First-principles data

At the r2SCAN+SOC level, a (100)-oriented surface of Mo2Sb3 (#12) (17.8 Å film) shows a work function φ of 4.9 eV.
According to DFT (r2SCAN), a (010)-oriented surface of Al6MoNb (#12) (9.7 Å film) has a computed E_gap of 0.0 eV.
According to PET-OMat-S (machine-learned potential), IrSr (#62) has a modulus of rigidity (Hill average) of 21.75 GPa, a VRH Young's modulus of 57.93 GPa, a highest Gamma-point phonon wavenumber of the calculated cell of 259.8 cm⁻¹, a Poisson's ratio from the Hill-averaged bulk and shear moduli of 0.332, a vL (polycrystal) of 3.253 km s⁻¹ and an isotropic aggregate VS of 1.632 km s⁻¹.
According to DFT (r2SCAN), Ni3Zr5 (#115) has an E_f of -0.1 eV atom⁻¹.
At the hybrid DFT (HSE06) level, the (001) surface of LaPd4Sn2 (P42/mnm) (6.3 Å film) shows a density of states within about 0.2 eV of the Fermi energy of 0.630 states/eV per atom.
At the MS1 level, the (110) surface of Ca5S4Se (C2/m) (7.6 Å film) (remark: doubtful: it includes the strain energy of another functional's geometry) shows a surface energy of 1.1 J/m2.
According to DFT (r2SCAN), a (100) thin film of FeNiPt (about 8 Å thick (on the ordered crystal's own axes)) has a density of states within about 0.2 eV of the Fermi energy of 0.787 states/eV per atom, a spin polarisation near the Fermi level of -62.08 % and a largest on-site spin moment of 3.267 Bohr magnetons.
According to DFT (PBEsol), a (11-20)-oriented surface of AlCu2FeO4 (#164) (5.6 Å film) (remark: doubtful) has a surface energy of 1.2 J/m2.
According to r2SCAN+D3(BJ)-ATM, a (010)-oriented surface of BeCdSe2 (#26) (13.9 Å film) has a valence band maximum below the vacuum level of 5.7 eV.
According to DFT (r2SCAN), a neutral Sr vacancy in SrPd4Ag (F-43m) (24-atom cell) has a density of states within about 0.4 eV of the Fermi energy of 0.585 states/eV per atom.
According to DFT (PBEsol), a neutral In-on-Ag antisite in AgInGa2 (P4/mmm) (32-atom cell) has a density of states within about 0.4 eV of the Fermi energy of 0.366 states/eV per atom.
According to hybrid DFT (HSE06), a substitutional B impurity at the C site (next to 3 Ta and 3 V) in C3Ta2TiV (#160) (1 in 12) has a substitution energy E_sub of 0.3 eV.
According to EAM (force field), a (001)-oriented surface of Co5MoPt6 (#71) (11.3 Å film) has a surface energy of 2.4 J/m2.
At the DFT-LDA level, a neutral Ga vacancy (site 1 of 4) in AlAs2Ga2P (#156) (48-atom cell, from the pure elements) (remark: doubtful: it includes the strain energy of another functional's geometry) shows a defect formation energy of 3.6 eV.
According to PET-MAD-S 1.6 (machine-learned potential), BrSbSr2 (#166) has a softest optical mode frequency at q = 0 (negative if unstable) of 58.87 cm⁻¹.
At the hybrid DFT (HSE06) level, a (110)-oriented surface of AgMg2Y3 (#123) (10.4 Å film) shows a work function φ of 3.6 eV.
At the DFT (r2SCAN) level, a (001)-oriented surface of InRh4Se8 (#216) (10.5 Å film) shows a density of states within about 0.2 eV of the Fermi energy of 0.510 states/eV per atom.
At the hybrid DFT (HSE06) level, a (101)-oriented surface of AlAu (#129) (8.8 Å film) shows a work function φ of 4.3 eV.
According to hybrid DFT (HSE06), a (001) thin film of NbO4Rh (about 13 Å thick (on the ordered crystal's own axes), with S for the outermost O) has a computed E_gap of 1.1 eV.
According to DFT (PBEsol), a (100)-oriented surface of AsGaIn4Sb4 (#119) (4.5 Å film) has a surface energy of 0.4 J/m2.
According to DFT (PBEsol), a (100)-oriented surface of Al2BaSn2 (#139) (4.7 Å film) has an average nearest-neighbor distance of 2.971 Å, a slab thickness d between the centres of the outermost atoms of 2.797 Å and a shortest interatomic contact of 2.808 Å.
According to MS2, a substitutional P impurity at the O site (3-fold site) in H3LiO2 (#12) (1 in 16) has a net magnetic moment of the simulation cell (spin only) of 1 Bohr magnetons and a largest on-site spin moment of 0.363 Bohr magnetons.
At the DFT (r2SCAN) level, a (001)-oriented surface of Co2Cr (#63) (3.9 Å film) (remark: doubtful) shows a surface energy of 2.3 J/m2.
According to DFT-LDA, neutral interstitial vanadium in Mo3Te8V (#25) (24-atom cell, from the pure elements) (remark: doubtful: it includes the strain energy of another functional's geometry) has a defect formation energy of -0.2 eV.